DFT results

crystal; symmetry; system; method; remark; result; measured
tetragonal MoTiN2; P4/mmm; on the lattice of ZrTiN2; PBEsol; -; "mean nearest-neighbor separation 2.200 Å; average distance from the Mo site to its 6 nearest neighbors 2.204 Å"; -
2H delafossite copper aluminum oxide; -; -1% biaxial strain in the (0001) plane; PBEsol; doubtful; half-trace of the in-plane stress tensor (compression negative) -3.546 GPa; -
cubic VZr; Pm-3m; -; PBEsol; not the ground state; cell volume per atom 17.8 Å^3/atom; -
ZrTaF6; Fm-3m; -; PBEsol; -; E_f -2.86 eV atom⁻¹; -
MgSnO2; Imma; -2.4% uniaxial strain along [010]; r2SCAN+D3(BJ); -; calculated band gap 1.82 eV; -
NaYAsBr; R3m; +2% biaxial strain in the (0001) plane, other dimensions held; PET-OMAD-S (machine-learned potential); without LO-TO splitting; highest Γ-point phonon frequency 196 cm^-1; -
rhombohedral ordered In0.6Al0.4P; R3m; +2.4% biaxial strain in the (0001) plane, other dimensions held; LDA; -; m_h* (harmonic average over directions) 0.175 m0; -
hexagonal MgSe (magnesium selenide); P63mc; -; PBE; -; calculated band gap 2.55 eV; MgSe (zinc blende, F-43m): band gap 4.05 eV (300 K)